Calculated properties

Y11AuGa20O48 (space group C2) by r²SCANh → magnetic moment 0.00 μB/atom
Bi2Nb7K (space group No. 129) by r²SCAN+rVV10 → volume 25.5 Å³/atom
Ra24Ba4In24OSe19 (space group Cm) by r²SCAN+rVV10 → volume 35.8 Å³/atom
Ta4CN3 (space group P63/mmc), (10-11) surface by r²SCAN → surface energy 2.89 J/m2
Hf2N2Te (space group No. 15) by r²SCAN → shear modulus 49 GPa, Young's modulus 126 GPa
Ca4NaSiS4 (space group No. 50) by r²SCAN → volume 23.0 Å³/atom
La5YIr3 (space group Cm), (001) surface by RPBE → adsorption energy of CO by RPBE -1.13 eV
Th5La4Pb4O20 (space group No. 63) by r²SCAN → formation energy -3.25 eV/atom
Al3FeTi2 (space group No. 166), (11-20) slab by r²SCAN → surface energy 1.85 J/m2
W3TaSc8NaC9F6 (space group No. 8) by r²SCAN → magnetic moment 0.00 μB/atom
RhAl4F15 (space group No. 148) by r²SCAN → density 3.79 g/cm³, energy above competing phases 18 meV/atom, cohesive energy 5.09 eV/atom
Ti4GaGe (space group P-6m2) by r²SCAN → volume 15.8 Å³/atom